Computed values

Crystal & Symmetry & Case & Functional & Remark & Result \\
\hline
Cu (copper) & Fm-3m & pair of substitutional silicon (replacing copper) and interstitial nitrogen atoms, 108-site supercell & r²SCAN & not checked against measurements & binding energy (of the most stable configuration found, positive if they attract) 0.421 eV \\
one Ag atom on free-standing monolayer h-BN with a single N vacancy & - & - & RPBE on r2SCAN+rVV10 geometries & the same calculation in r2SCAN+rVV10 missed its lab check & binding energy (at its deepest site, against the free atom, positive if bound) 1.56 eV; energy relative to the free atom (at the transition state for passing through) 2.07 eV; energy relative to an adatom on the pristine sheet (at its deepest site) -1.78 eV; energy relative to an adatom on the pristine sheet (at the transition state for passing through) 1.84 eV \\
Ir (iridium) & Fm-3m & pair of substitutional copper (replacing iridium) and interstitial carbon atoms, 108-site supercell, 3.36 Å apart, sharing 3 host neighbours, C beside 6 Ir & RPBE on rescaled r2SCAN geometries & not checked against measurements & binding energy (positive if they attract) 0.227 eV \\
Al (aluminum) & Fm-3m & Mn-F complex (substitutional Mn and off-center substitutional F on two Al sites), 108-site supercell, 3.41 Å apart, on lattice sites 3.99 Å apart, sharing 2 host neighbours, F beside 3 Al & PBEsol on rescaled r2SCAN geometries & the same calculation in r2SCAN missed its lab check on indium's pairs in Cu and Ag; takes r2SCAN's k-mesh correction, which is too large for this functional; may include binding to the vacancy beside F; may not be converged with the k-mesh & binding energy (positive if they attract) 0.103 eV \\
single Li atom on Se-deficient freestanding monolayer 1T-HfSe$_{2}$, one Se atom removed from the top surface & - & - & HSE06+rVV10 on r2SCAN+rVV10 geometries & the same calculation in r2SCAN+rVV10 missed its lab check; a site away from the opening is lower & binding energy (at its deepest site, against the free atom, positive if bound) 2.38 eV; energy relative to an adatom on the pristine sheet (at its deepest site) 0.25 eV \\
one Ga atom on free-standing monolayer 1H-WS2 with a vacancy of one W and all its six S neighbours & - & - & RPBE on r2SCAN+rVV10 geometries & the same calculation in r2SCAN+rVV10 missed its lab check; the empty opening is metastable & binding energy (at its deepest site, against the free atom, positive if bound) 5.75 eV; energy relative to an adatom on the pristine sheet (at its deepest site) -5.45 eV \\
isolated scandium atom on a free-standing hexagonal BN monolayer with a single boron vacancy & - & - & r2SCAN+rVV10 & this method missed its lab check & binding energy (at its deepest site, against the free atom, positive if bound) 11.73 eV; energy relative to the free atom (at the transition state for passing through) -9.59 eV; energy relative to bulk Sc (at its deepest site) -7.54 eV; energy relative to bulk Sc (at the transition state for passing through) -5.40 eV; energy relative to an adatom on the pristine sheet (at its deepest site) -11.08 eV; energy relative to an adatom on the pristine sheet (at the transition state for passing through) -8.94 eV \\
one Al atom on free-standing monolayer h-BN with a single B vacancy whose 3 rim atoms are replaced by O & - & - & RPBE on r2SCAN+rVV10 geometries & the same calculation in r2SCAN+rVV10 missed its lab check & binding energy (at its deepest site, against the free atom, positive if bound) 0.00 eV; energy relative to the free atom (at the transition state for passing through) 1.34 eV; energy relative to an adatom on the pristine sheet (at its deepest site) -0.04 eV; energy relative to an adatom on the pristine sheet (at the transition state for passing through) 1.30 eV \\
one Cd atom on substrate-free monolayer 1H-WS$_{2}$ with one vacant W site & - & - & HSE06+rVV10 on r2SCAN+rVV10 geometries & the same calculation in r2SCAN+rVV10 missed its lab check & binding energy (at its deepest site, against the free atom, positive if bound) 2.88 eV; energy relative to an adatom on the pristine sheet (at its deepest site) -2.65 eV \\
isolated Al atom on a suspended pristine 1T-PtS$_{2}$ monolayer & - & - & RPBE on r2SCAN+rVV10 geometries & the same calculation in r2SCAN+rVV10 missed its lab check & binding energy (at its deepest site, against the free atom, positive if bound) 3.88 eV; energy relative to the free atom (at the transition state for passing through) -1.19 eV \\
single Mo atom on S-deficient freestanding monolayer 1T-SnS$_{2}$, one S atom removed from the top surface & - & - & HSE06+rVV10 on r2SCAN+rVV10 geometries & the same calculation in r2SCAN+rVV10 missed its lab check; may not be converged & binding energy (at its deepest site, against the free atom, positive if bound) 5.51 eV; energy relative to an adatom on the pristine sheet (at its deepest site) -1.98 eV \\
one Ca atom on free-standing monolayer 1H-MoS2 with two neighbouring S vacancies in the upper face & - & - & RPBE on r2SCAN+rVV10 geometries & the same calculation in r2SCAN+rVV10 missed its lab check; a site away from the opening is lower & binding energy (at its deepest site, against the free atom, positive if bound) 3.21 eV; energy relative to an adatom on the pristine sheet (at its deepest site) -2.46 eV \\